Calculated properties

compound & system & theory & remark & F-Y ICOHP (avg.), added F attached to 3 Y [eV] & ⟨ICOBI⟩(F–Y), added F, CN_Y = 3 \\
\hline
otherwise bare Y$_{2}$O$_{3}$(111) slab in the bixbyite structure carrying 9.3 adsorbed HF per nm² & surface unit cell of 1.94 nm² & r2SCAN+rVV10 & a rebuilt layer, which a real surface needn't reach; from a provisional projection & -2.52 & 0.26 \\